{"compound": "B-Ta2O5", "space_group": "C2/c, #15", "system": "P_O center, occupying 8f with 2 Ta neighbours at an average 1.92 Å", "method": "DFT-HSE06", "remark": "an unsure finite-size correction; the host's gap is unsure; not checked against measurements", "(7+/5+) thermodynamic transition level above the valence band edge [eV]": 2.68, "(7+/5+) thermodynamic transition level below the conduction band edge [eV]": 2.08}
{"compound": "CaF2", "space_group": "Fm-3m, #225", "system": "O_i center", "method": "DD-RSH-CAM", "remark": "a lower state may be missing; the guest may have taken a host atom's site; the host's gap may be too wide; this method missed its lab check", "(0/-) thermodynamic transition level above the valence band edge [eV]": 6.96, "(0/-) thermodynamic transition level below the conduction band edge [eV]": 6.39, "(-/2-) thermodynamic transition level above the valence band edge [eV]": 8.12, "(-/2-) thermodynamic transition level below the conduction band edge [eV]": 5.22}